crystal, symmetry, theory, remark, bulk modulus B [GPa]
Ti₃MoN₂, "Imm2, #44", PBEsol, -, 203
LiAlSiSe₄, "I4̄, #82", PET-OMat-S (machine-learned potential), -, 26
Zr₂Si, "I4/mcm, #140", PET-OMAD-S (machine-learned potential), -, 113
BeCd₃ZnTe₅, "R3m, #160", PBEsol, -, 45
Mg₄ZnS₄Te, "Imm2, #44", PBEsol, -, 55
AgSnP, "R3m, #160", SOGGA, -, 52
Ga₄AlP₂As₃, "R3m, #160", PBEsol, -, 76
Ti₂MoGa₂, "C2/m, #12", HSE06, doubtful: it relaxed to a cell whose proportions differ from the given one's by over 8%, 146